Simulation summary

crystal  space group  theory  one-shot GW bandgap before subtracting the exciton binding energy [eV]
breyite (CaSiO3)  P-1  G0W0@r²SCAN, before the exciton  7.98
hexagonal dilithium peroxide  -  G0W0@r²SCAN, before the exciton  6.47
CdZnS2  P-4m2  G0W0@r²SCAN, before the exciton  2.83
Zn2SnS4  I-42m  G0W0@r²SCAN, before the exciton  3.27
Li4(OH)3Br  P21/m  G0W0@r²SCAN, before the exciton  8.19
BaGa2GeS6 (BGGS)  P1  G0W0@r²SCAN, before the exciton  4.42
Hg2Cd2ZnSe5  I-4m2  G0W0@r²SCAN, before the exciton  0.72
thortveitite-type indium digermanate  C2/m  G0W0@r²SCAN, before the exciton  4.57